Simulation summary

* tetragonal Hf₄TiBN₄ (I4/m): DFT (r2SCAN) formation energy from the elements -1.8 eV/atom